3C-SiC (F-43m) with As on 3.7% of the C sites (1.8×10²¹ cm⁻³), periodic array of neutral dopants, at the undoped r2SCAN lattice, no spin-orbit coupling | r²SCAN (remark: the same calculation in HSE06 missed its lab check) | calculated doping-induced change in the separation of the host-like conduction and valence band edges: -0.261 eV
As-doped 3C-SiC (F-43m, 7.6×10²⁰ cm⁻³, 1.56% of Si sites substituted), periodic array of neutral dopants, at the undoped r2SCAN lattice, no spin-orbit coupling | HSE06 on r2SCAN geometries (remark: this method missed its lab check) | calculated doping-induced change in the separation of the host-like conduction and valence band edges: -0.037 eV
SiGe (F-43m) at a substitutional Al doping level of 7.3×10²⁰ cm⁻³ (Ge-site dopant fraction x = 3.12%), ordered alloy, periodic array of neutral dopants, at the undoped r2SCAN lattice, no spin-orbit coupling | LAK on r2SCAN geometries (remark: the same calculation in HSE06 missed its lab check) | calculated doping-induced change in the separation of the host-like conduction and valence band edges: -0.050 eV
4H-SiC:Sn (P63mc, 0.781% of Si sites, [Sn] = 3.8×10²⁰ cm⁻³), periodic array of neutral dopants, site beside 4 C (hexagonal), at the undoped r2SCAN lattice, site symmetry 3m, no spin-orbit coupling | LAK on r2SCAN geometries (remark: the same calculation in HSE06 missed its lab check; another form is close in energy, and other methods may prefer it) | calculated doping-induced change in the separation of the host-like conduction and valence band edges: -0.003 eV
2H-MoSe2 (P63/mmc) with a substitutional Ta_Mo density of 3.2×10²⁰ cm⁻³ (2% of the Mo sublattice), bulk layered crystal, periodic array of neutral dopants, at the undoped r2SCAN+rVV10 lattice, no spin-orbit coupling | TASK on r2SCAN+rVV10 geometries (remark: the same calculation in HSE06 missed its lab check) | calculated doping-induced change in the separation of the host-like conduction and valence band edges: -0.028 eV
GaAs (F-43m) with Cd on 6.25% of the Ga sites (1.4×10²¹ cm⁻³), periodic array of neutral dopants, at the undoped r2SCAN lattice, no spin-orbit coupling | TASK on r2SCAN geometries (remark: the same calculation in HSE06 missed its lab check) | calculated doping-induced change in the separation of the host-like conduction and valence band edges: -0.048 eV
InAs (F-43m) with Tl on 3.12% of the In sites (5.6×10²⁰ cm⁻³), periodic array of neutral dopants, at the undoped r2SCAN+rVV10 lattice, no spin-orbit coupling | TASK on r2SCAN geometries (remark: the same calculation in HSE06 missed its lab check) | calculated doping-induced change in the separation of the host-like conduction and valence band edges: -0.074 eV
beta-Ga2O3 (C2/m) containing 3.2×10²¹ aluminum atoms per cubic centimeter in place of 8.33% of its gallium atoms, periodic array of neutral dopants, site beside 6 O, at the undoped r2SCAN lattice, site symmetry m, no spin-orbit coupling | TASK on r2SCAN geometries (remark: the same calculation in HSE06 missed its lab check; another form is close in energy, and other methods may prefer it) | calculated doping-induced change in the separation of the host-like conduction and valence band edges: 0.064 eV
InP (space group F-43m) doped with Si to 1.2×10²¹ cm⁻³ (6.25% substitution of P), periodic array of neutral dopants, at the undoped r2SCAN+rVV10 lattice, no spin-orbit coupling | TASK on r2SCAN geometries (remark: the same calculation in HSE06 missed its lab check) | calculated doping-induced change in the separation of the host-like conduction and valence band edges: -0.082 eV
H-substituted SnO2 (P42/mnm, 1.56% of the O sublattice, dopant concentration 8.6×10²⁰ cm⁻³), periodic array of neutral dopants, at the undoped r2SCAN lattice, no spin-orbit coupling | HSE06 on r2SCAN geometries (remark: this method missed its lab check) | calculated doping-induced change in the separation of the host-like conduction and valence band edges: 0.113 eV
beta-Ga2O3 (C2/m) containing 1.6×10²¹ hydrogen atoms per cubic centimeter in place of 2.78% of its oxygen atoms, periodic array of neutral dopants, site beside 3 Ga (1 of them tetrahedral), at the undoped r2SCAN lattice, site symmetry m, no spin-orbit coupling | HSE06 on r2SCAN geometries (remark: this method missed its lab check; another form is close in energy, and other methods may prefer it) | calculated doping-induced change in the separation of the host-like conduction and valence band edges: 0.075 eV
GaN (P63mc) with Ge on 2.08% of the Ga sites (9.2×10²⁰ cm⁻³), periodic array of neutral dopants, at the undoped r2SCAN lattice, no spin-orbit coupling | r²SCAN (remark: the same calculation in HSE06 missed its lab check) | calculated doping-induced change in the separation of the host-like conduction and valence band edges: -0.045 eV